Simulation summary

| Crystal | Space group | System | Theory | Remark | Lattice thermal conductivity along the a axis within a single 100 nm grain [W m-1 K-1] | b-axis κph within one 100 nm crystallite [W m-1 K-1] | κL along c in a single 100 nm grain [W m-1 K-1] |
|---|---|---|---|---|---|---|---|
| rhombohedral Sr3FeScO6 | #167 | for T = 300 K | r2SCAN+U | - | 3.1 | 3.1 | 7.7 |
| orthorhombic La3AlS6 | #36 | for T = 300 K | r2SCAN+rVV10 | - | 1.8 | 1.6 | 2.1 |
| KCuO2 | Cmcm | at 600 K | DFT-r2SCAN | - | 0.71 | 1.3 | 6.4 |
| IrSb2 | P21/c | at 300 K | DFT-r2SCAN | - | 8.2 | 9.6 | 8.9 |
| tetragonal TaN | #109 | for T = 600 K | DFT-r2SCAN | - | 68 | 68 | 36 |
| orthorhombic MnAl2O4 | #74 | for T = 300 K | r2SCAN+U | - | 8.8 | 8.7 | 8.3 |
| monoclinic Mg2Pt3O8 | #12 | for T = 600 K | DFT-r2SCAN | - | 3.0 | 9.2 | 11 |
| NiGaO3 | P-1 | at 600 K | r2SCAN+U | - | 5.0 | 4.8 | 5.1 |
| trigonal CoPtRuO6 | #163 | for T = 300 K | r2SCAN+U | metallic, and in good metals electrons carry most of the heat; the lattice part leaves out scattering by electrons, so may be too high | 7.0 | 7.0 | 4.3 |
| NaBa2AgO4 | P4/mmm | at 600 K | DFT-r2SCAN | - | 1.8 | 1.8 | 2.2 |
| orthorhombic CaTaO2N | #26 | for T = 600 K | DFT-r2SCAN | - | 2.2 | 1.9 | 2.7 |
| triclinic MgNiP2O7 | #2 | for T = 300 K | r2SCAN+U | - | 3.6 | 4.4 | 4.3 |
| tetragonal YAgTe2O8 | #82 | for T = 600 K | DFT-r2SCAN | - | 1.4 | 1.4 | 1.1 |
| rhombohedral ZrP2Se6 | #146 | for T = 300 K | r2SCAN+rVV10 | - | 1.9 | 1.9 | 0.51 |
| Mg(VO)2(PO4)2 | C2/m | at 300 K | r2SCAN+U | - | 4.5 | 6.9 | 5.6 |
| Mn2Ti3O8 | C2/m | at 300 K | r2SCAN+U | - | 2.8 | 3.4 | 3.6 |
| monoclinic NbS2Br2 | #12 | for T = 300 K | r2SCAN+rVV10 | - | 3.7 | 5.0 | 0.95 |
| AgInGeSe4 | I-4 | at 600 K | r2SCAN+rVV10 | - | 0.55 | 0.55 | 0.68 |
| trigonal Pd3As2S8 | #164 | for T = 600 K | r2SCAN+rVV10 | - | 0.90 | 0.90 | 0.74 |
| rhombohedral ScInO3 | #148 | for T = 300 K | DFT-r2SCAN | - | 6.2 | 6.2 | 5.5 |
| rhombohedral FeCrO3 | #148 | for T = 600 K | r2SCAN+U | - | 5.4 | 5.4 | 5.0 |
| monoclinic TlFeSe2 | #12 | for T = 300 K | r2SCAN+rVV10 | - | 0.26 | 1.3 | 0.25 |
| Sc2O2(SeO3) | P21/c | at 300 K | DFT-r2SCAN | - | 2.6 | 2.9 | 2.6 |
| Hf(AsO4)F | C2/m | at 300 K | DFT-r2SCAN | - | 3.7 | 3.5 | 3.3 |